DFT results

AlIn$_4$P$_2$Sb$_3$(1 0 0) slab (C2), 9.7 Å slab by DFT-HSE06 => electron affinity 3.17 eV
ZnCd$_2$S$_2$Te(11$\bar{2}$0) slab (P3m1), 4.1 Å slab by vdW-DF2 => electron affinity 4.12 eV
SiTe (Cmc2$_1$), two-dimensional crystal, thickness of 3 layers by SCAN+rVV10 => electron affinity 3.94 eV
Ba$_3$Na$_3$AsSb$_2$, thin film exposing the (10$\bar{1}$0) face, thickness ≈ 7 Å, indices referred to the ordered cell, Ca substituted for the outermost Ba by HSE12 => electron affinity 3.17 eV
monoclinic ScBi₂AlO₆ (P2₁/c), (010) surface plane, 11.2 Å thick film by DFT-PBEsol => electron affinity 3.29 eV
HfMgAs$_2$(11$\bar{2}$0) slab (R$\bar{3}$m), 11.4 Å slab by DFT-r2SCAN => electron affinity 4.31 eV
ZrP$_2$O$_6$F$_2$ (P$\bar{3}$m1), two-dimensional crystal, layer number N = 1 by OFR2 => electron affinity 3.40 eV
NaO$_2$Cl(1 1 0) slab (C2/c), 12.9 Å slab by TASK => electron affinity 1.09 eV
Be$_2$MgS$_3$(0 1 0) slab (Cc), 10.9 Å slab by DFT-HSE06 => electron affinity 2.40 eV
Al$_2$Ga$_2$InSb$_5$(0 1 0) slab (Cm), 4.4 Å slab by DFT-r2SCAN => electron affinity 3.72 eV
ZrS$_2$Br$_2$ (C2/m), two-dimensional crystal, layer number N = 1 by r2SCAN+D3(BJ)-ATM => electron affinity 4.55 eV
KAs(0 0 1) slab (P2$_1$2$_1$2$_1$), 11.5 Å slab by DFT-r2SCAN => electron affinity 0.82 eV
monoclinic MnCO₃ (P2/c), (010)-oriented surface, 14.3 Å thick film by DFT-r2SCAN (remark: not the ground state) => electron affinity 2.91 eV
beta-BiF$_3$(1 0 0) slab, 16.3 Å slab by DFT-r2SCAN => electron affinity 2.74 eV
LuLiSTe(11$\bar{2}$0) slab (P3m1), 10.2 Å slab by DFT-r2SCAN => electron affinity 2.98 eV
Zn$_2$Hg$_3$Te$_5$(1 0 0) slab (C2), 15.0 Å slab by DFT-PBEsol => electron affinity 4.36 eV
Pb$_5$SSe$_2$Te$_2$(0 0 1) slab (Immm), 11.0 Å slab by WC => electron affinity 3.99 eV
N$_2$S$_3$Cl$_2$ (P2$_1$), two-dimensional crystal, thickness of 3 layers by r2SCAN+D3(BJ) (remark: doubtful) => electron affinity 4.58 eV
TlCdInBr6 (P312), (11-20) surface, 7.0 Å film by SG4 => electron affinity 4.01 eV
SrBaPBr(11$\bar{2}$0) slab (R3m), 6.8 Å slab by DFT-HSE06 => electron affinity 2.08 eV
double perovskite IrLa$_2$MgO$_6$(0 1 0) slab, 11.2 Å slab by r2SCAN+D3(BJ) => electron affinity 4.27 eV
Sn$_2$CaRb$_2$Se$_4$(0 1 0) slab (C2/m), 4.2 Å slab by DFT-HSE06 => electron affinity 3.12 eV
BeZnTe2 (Cm), (010) surface, 10.3 Å film by WC => electron affinity 3.54 eV
Al$_4$P$_3$As(11$\bar{2}$0) slab (P3m1), 7.8 Å slab by DFT-PBEsol => electron affinity 4.04 eV